{"formula": "Ag1 Cs1 H3", "sg": "No. 139", "xc": "HSE06", "calculated lowest direct band-gap energy E_dir [eV]": 2.985, "directional harmonic mean hole mass ⟨1/mh*⟩⁻¹ [m_0]": 0.671, "shear modulus (VRH average) [GPa]": 6.97, "E_VRH [GPa]": 17.12, "C11 [GPa]": 20.32, "C12 [GPa]": 3.38}